{"formula": "H-passivated Si(100)-2×1 (one H on every dimer atom) after an uptake of 0.8 HF/nm²", "case": "recoil ejection of H from the surface, kick along the outward normal to the H atom, which has 1 H-Si bond to the surface and lies 0.01 Å below the highest atom, 1.18 nm² cell at 0 K", "xc": "r²SCAN molecular dynamics", "remark": "this method missed its lab check on differences between elements' cohesive energies", "threshold recoil energy Eth [eV]": 3.61, "threshold recoil energy divided by the unrelaxed removal energy": 1.03}